Calculated properties

MACE-MPA-0 (machine-learned potential) run on CoSr2N2O8 (C2/m) finished: polycrystalline shear modulus in the Voigt-Reuss-Hill approximation = 18.85 GPa, Hill-averaged Young's modulus = 51.04 GPa, polycrystalline Poisson's ratio ν (Hill average) = 0.354, polycrystalline longitudinal sound velocity = 4.782 km/s, vt (polycrystal) = 2.274 km/s, Debye temperature (elastic) = 318.5 K
SOGGA11 run on SnTa3Ge5 (C2) (remark: doubtful: it includes the strain energy of another functional's geometry) finished: heat of formation = -0.24 eV/atom
HSE06 run on R-niobium(V) oxide, +2.4% axial strain in the [001] direction finished: computed band-gap energy = 4.03 eV [lab value: unstrained Nb2O5 (phase not stated): band gap 3.4 eV (approximate)]
LDA run on Ba3AsClBr2 (P4/mmm), lattice parameters set to Sr3AsClBr2 values finished: bulk modulus = 65 GPa
revTPSS run on Sn4LiKCl10 (I422) finished: average electron effective mass = 0.58 mₑ
r2SCAN run on CoCeGeH (P4/nmm), -1.6% (110) biaxial strain finished: strain component in the direction normal to (110) = 0.923 %
HSE06+D3(BJ) run on C14H12O8S4 (P-1) finished: computed band-gap energy = 1.60 eV
rMS-RPBEl run on NiRu2Ti (P4/mmm) finished: heat of formation = -0.31 eV/atom
PBEsol+DMFT run on Sn2Ga3PdCa3 (P-62m) finished: largest screened d-shell local moment in the paramagnetic phase = 0.000 Bohr magnetons, instantaneous d-shell moment (maximum over sites) = 0.680 Bohr magnetons, quasiparticle mass renormalization = 1.002
PBEsol run on Cu2PdFe (I-4m2), 120° spiral magnetic order finished: electronic density of states near the Fermi level (within about 0.4 eV) = 0.822 states/eV per atom, max. atomic spin moment ms = 2.926 Bohr magnetons, energy referenced to the calculation started from parallel spins = 71.40 meV per Fe atom
r2SCAN run on Ga3B2As5 (Imm2) finished: volume = 18.8 Å³ per atom
LDA run on Cr2NbTe6 (P-31m) (remark: not the ground state) finished: heat of formation = -0.18 eV/atom
PBEsol run on SnSr2GeO6 (C2/m) finished: average electron effective mass = 0.35 mₑ
MACE-MPA-0 (machine-learned potential) run on LiC2S2 (C2/m) (remark: doubtful: it relaxed to a cell whose proportions differ from the given one's by over 8%) finished: volume = 19.7 Å³ per atom
r2SCAN+rVV10 run on TiMo3Se4Te4 (Pm) finished: heat of formation = -0.59 eV/atom
PBEsol run on Ta2TiSi3C6 (P3m1) finished: polycrystalline shear modulus in the Voigt-Reuss-Hill approximation = 82.48 GPa, Hill-averaged Young's modulus = 218.1 GPa, C11 = 371.2 GPa, C12 = 121.6 GPa, C13 = 123.6 GPa, C33 = 362.3 GPa
r2SCAN run on BiBa2Br (R-3m) finished: heat of formation = -1.76 eV/atom
rev-vdW-DF2 run on Zr2Hf2SSe7 (P3m1), +3% (0001) biaxial strain finished: computed band-gap energy = 0.38 eV
r2SCAN run on KCsGe2As2 (P3m1) finished: hole eff. mass (directional harmonic avg.) = 0.287 mₑ, polycrystalline shear modulus in the Voigt-Reuss-Hill approximation = 21.69 GPa, Hill-averaged Young's modulus = 53.72 GPa, C11 = 64.75 GPa, C12 = 21.81 GPa
SevenNet-l3i5 (machine-learned potential) run on Zn12Cr (Im-3) (remark: not the ground state) finished: lowest optical phonon frequency at Γ (imaginary shown as negative) = 58.97 cm⁻¹
LDA run on ordered NbS1.5Te0.5, 2D slab (remark: doubtful) finished: WF = 5.93 eV
PBEsol run on GaMnSbS (R3m) (remark: not the ground state) finished: electronic density of states near the Fermi level (within about 0.2 eV) = 0.221 states/eV per atom, mean Fermi speed = 2.692 10⁵ m/s, spin polarization around the Fermi energy = -49.96 %, max. atomic spin moment ms = 4.135 Bohr magnetons
PET-MAD-S 1.6+D3(BJ) (machine-learned potential) run on BeHg3S2Se2 (R3m) finished: polycrystalline shear modulus in the Voigt-Reuss-Hill approximation = 16.01 GPa, Hill-averaged Young's modulus = 43.91 GPa, C11 = 72.71 GPa, C12 = 42.21 GPa, C13 = 43.69 GPa, C33 = 120.0 GPa
r2SCAN+rVV10 run on PbAs (C2/m), -3% axial strain in the [001] direction finished: electronic density of states near the Fermi level (within about 0.4 eV) = 0.177 states/eV per atom, total energy per atom referenced to zero strain = 5.301 meV per atom, uniaxial stress (tension positive) = -1.986 GPa
r2SCAN run on CrAgBaTe3 (P21/m), without spin polarization finished: unit-cell edge length a = 8.277 Å, b-axis length = 4.224 Å, cell parameter along the c axis = 10.08 Å, density = 6.719 g/cm3, mean nearest-neighbor separation = 2.840 Å
HSE06 run on SnSTe (P3m1) (remark: doubtful: it includes the strain energy of another functional's geometry) finished: heat of formation = -0.17 eV/atom
vdW-DF-cx run on AlIr6Mg5 (Immm) finished: volume = 14.5 Å³ per atom
MACE-MPA-0 (machine-learned potential) run on Ni3Rh5 (I-4m2) finished: C44 = 133.1 GPa, polycrystalline Poisson's ratio ν (Hill average) = 0.303, polycrystalline longitudinal sound velocity = 5.919 km/s, vt (polycrystal) = 3.144 km/s, Debye temperature (elastic) = 442.9 K
GFN1-xTB (tight binding) run on ordered In0.25Ga0.75P (P3m1) finished: volume = 23.2 Å³ per atom
r2SCAN run on CsNa5As2 (Immm) finished: polycrystalline shear modulus in the Voigt-Reuss-Hill approximation = 6.42 GPa, Hill-averaged Young's modulus = 16.95 GPa, polycrystalline Poisson's ratio ν (Hill average) = 0.319, polycrystalline longitudinal sound velocity = 3.122 km/s, vt (polycrystal) = 1.608 km/s
r2SCAN run on Al3CuIr3 (R3m) finished: density = 12.13 g/cm3, mean nearest-neighbor separation = 2.591 Å, unit-cell edge length a = 2.778 Å, cell parameter along the c axis = 44.31 Å, average nearest-neighbor distance at the 12-coordinate Ir site = 2.733 Å
r2SCAN run on Al5NPAs3 (R3m) finished: average electron effective mass = 0.16 mₑ